Calculated properties

Within r2SCAN+rVV10, BeSiS3(101) (P42/mnm) is found to have an ionization energy of 6.61 eV. Within r2SCAN, Gd2GeO5(100) (P21/c) is found to have an ionization energy of 5.93 eV. Cs6MgTl6Sn6(10-11) (R-3) was studied in r2SCAN, where its ionization energy equals 2.08 eV. MgGeN2(110) (I-42d) was studied in r2SCAN+rVV10, where its ionization energy equals 5.56 eV. Mg2AsN3(100) (Cmc21) was studied in r2SCAN, where its ionization energy equals 4.50 eV. Within r2SCAN, KBaBiUO7(12-1) (P21/m) is found to have an ionization energy of 5.76 eV. The (100) surface of TiGeO4 (I-4m2) was studied in r2SCAN, where its ionization energy equals 7.55 eV. Within r2SCAN, YSb3S6(010) (Pmn21) is found to have an ionization energy of 5.54 eV. Within r2SCAN+rVV10, LiGa3SnP4(11-20) (R3m) is found to have an ionization energy of 5.07 eV. The (11-20) surface of ZnGaAsS (R3m) was studied in r2SCAN+rVV10, where its ionization energy equals 5.44 eV. Within r2SCAN+rVV10, CaPb4Se5(110) (P4/nmm) is found to have an ionization energy of 4.68 eV. Within r2SCAN+rVV10, Rb2SnTe4(101) (Pnma) is found to have an ionization energy of 4.31 eV. Tb2MnVO8(100) (I-4m2) was studied in r2SCAN (remark: 4f levels left out), where its ionization energy equals 6.23 eV. Within r2SCAN, Ag2GaAlTe4(102) (I-42m) is found to have an ionization energy of 5.44 eV. Within r2SCAN, the (100) surface of CdSb2 (Pna21) is found to have an ionization energy of 4.58 eV. Within r2SCAN+rVV10, VSi2N4(0001) (P63/mmc) is found to have an ionization energy of 5.65 eV. orthorhombic LaGaO3(121) was studied in r2SCAN, where its ionization energy equals 6.40 eV. Within r2SCAN, Ba2GaPSe2(013) (Pnma) is found to have an ionization energy of 3.79 eV. Within r2SCAN+rVV10, GeIrSe(100) (P21/c) is found to have an ionization energy of 5.59 eV. chalcopyrite Ga0.5Al0.5N(102) was studied in r2SCAN+rVV10, where its ionization energy equals 5.90 eV. Al3SbTe3(120) (Pmm2) was studied in r2SCAN+rVV10, where its ionization energy equals 5.17 eV. BiAl2S4(100) (P4/nnc) was studied in r2SCAN+rVV10, where its ionization energy equals 6.59 eV. Bi2RuTe4(0001) (R-3m) was studied in r2SCAN+rVV10, where its ionization energy equals 4.12 eV. Within r2SCAN+rVV10, FrPbF3(11-20) (R3m) is found to have an ionization energy of 5.56 eV.